Simulation summary

1. β-Si3N4 (P63/m), O on N's site next to interstitial O: HSE06 binding energy (positive if they attract) (O_N(+1) + O_i(-1) → O_N–O_i(0)) 2.23 eV
2. LiTaO₂ (lithium tantalum oxide) (P6₃/mmc, No. 194), point defect V_O: r2SCAN with HSE06 band edges emission width at 300 K (hole capture at charge -1) 0.41 eV
3. NbFe₆Ge₆ (niobium iron germanide) (P6/mmm, No. 191), (10-10) slab, top layer NbFe₂Ge₂, then 2 Ge: r²SCAN work function 4.31 eV
4. NiV₂O₆·4H₂O (C2/c, No. 15), (001) slab, top layer H, then O (out of VO₂H₂), O, VOH₂ (out of VO₂H₂) and 2 O, from the bulk band edges: r2SCAN+U ionization energy 7.51 eV
5. TaVO₅ (tantalum vanadium oxide) (P2₁/c, No. 14), point defect Si_V, 4e site (0.15, 0.74, 0.56): r2SCAN with HSE06 band edges (remark: further charges may be stable) emission width at 300 K (electron capture at charge 0) 0.77 eV
6. Ba₂MgMoO₆ (barium magnesium molybdenum oxide) (Fm-3m, No. 225), point defect V_O: r2SCAN with HSE06 band edges (remark: further charges may be stable) transition level above valence band (+2/+1) 2.48 eV, transition level below conduction band (+2/+1) 0.98 eV
7. MoSe₂Te₂W (P-6m2, No. 187), point defect Re_W: r2SCAN+rVV10 with HSE06 band edges emission width at 300 K (hole capture at charge 0) 0.23 eV
8. CeRh₂P₂ (cerium rhodium phosphide) (P4/nmm, No. 129), (001) slab, top layer a half layer of P, then Rh: r²SCAN tensile surface stress averaged over directions 2.3 N/m